compound	space group	theory	theoretical band-gap energy [eV]
tetragonal Ni2CuSb	P4/mmm, #123	SCAN+rVV10	0.00